With r2SCAN, we obtain for WSc6O12 in R-3 an elongation of the equilibrium shape of 1, a flatness of the equilibrium shape of 1.26, a share of the equilibrium shape on its main form of face of 52 %, a mean surface energy of the equilibrium shape of 1.093 J/m², a formation energy of a 5 nm particle of -3.454 eV per atom and a sphericity of the equilibrium shape of 0.87.

Calculations on MoNb5 in P4/mmm with r2SCAN+rVV10 yield an elongation of the equilibrium shape of 1, a flatness of the equilibrium shape of 1, a mean surface energy of the equilibrium shape of 2.76 J/m², a formation energy of a 5 nm particle of 0.329 eV per atom and a sphericity of the equilibrium shape of 0.96.

With r2SCAN+rVV10, we obtain for BeGeP2 in I-42d an elongation of the equilibrium shape of 1.03, a flatness of the equilibrium shape of 1, a share of the equilibrium shape on its main form of face of 29 %, a mean surface energy of the equilibrium shape of 1.34 J/m², a formation energy of a 5 nm particle of -0.161 eV per atom and a sphericity of the equilibrium shape of 0.96.

Calculations on Mg23Ba6 in Fm-3m with r2SCAN+rVV10 yield an elongation of the equilibrium shape of 1, a flatness of the equilibrium shape of 1, a share of the equilibrium shape on its main form of face of 36 %, a mean surface energy of the equilibrium shape of 0.688 J/m², a formation energy of a 5 nm particle of 0.074 eV per atom and a sphericity of the equilibrium shape of 0.96.